[PBEsol on HSE06 geometries] alpha-quartz silicon(IV) oxide in P3₂21, defect pair of Ga on the Si site and the H interstitial, charge -1, spin 1/2, about C1 symmetry, nucleus: O with 1 Si at 1.57 Å and 1 Ga at 1.82 Å, 1.82 Å from the atom with the most spin (remark: this charge is never the stable one): isotropic ¹⁷O hyperfine coupling a = -94.3 MHz, axial ¹⁷O hyperfine coupling b (A∥ = a + 2b) = -10.5 MHz, quadrupole coupling eQVzz/h of ¹⁷O = -4.70 MHz, net spin on the atom (in its Voronoi cell) = 0.077 electrons
[r2SCAN on HSE06 geometries] monoclinic HfO2 in P21/c, interstitial Hf, charge +1, spin 1/2, about C1 symmetry, nucleus: O with 4 Hf at 2.12 to 2.23 Å, 4.66 Å from the atom with the most spin (remark: in a test radical the isotropic part was over 25% off the all-electron value): isotropic ¹⁷O hyperfine coupling a = -6.73 MHz, axial ¹⁷O hyperfine coupling b (A∥ = a + 2b) = -1.85 MHz
[PBEsol on HSE06 geometries] alpha-Al2O3 in R-3c, N on O's site next to a vacancy of Al, charge -1, spin 1/2, about C1 symmetry, nucleus: O with 1 N at 1.42 Å and 2 Al at 1.92 to 2.00 Å, 1.42 Å from the atom with the most spin: isotropic ¹⁷O hyperfine coupling a = -4.82 MHz, axial ¹⁷O hyperfine coupling b (A∥ = a + 2b) = -19.3 MHz, quadrupole coupling eQVzz/h of ¹⁷O = -11.6 MHz, net spin on the atom (in its Voronoi cell) = 0.101 electrons